{"formula": "AlSiS", "sg": "R-3m", "xc": "the study of doping limits (r2SCAN+rVV10, against HSE06's band edges)", "n-type doping limit below the conduction-band bottom [eV]": -0.245, "p-type doping limit above the valence-band top [eV]": -0.73}
{"formula": "Bi2TeO6", "sg": "Cmce", "case": "Be_{Bi} defect", "xc": "r2SCAN, against HSE06's band edges", "defect's donor level, below the conduction-band bottom [eV]": 1.77, "defect's acceptor level, above the valence-band top [eV]": 1.07, "defect's deepest level, from the nearer band edge [eV]": 1.07}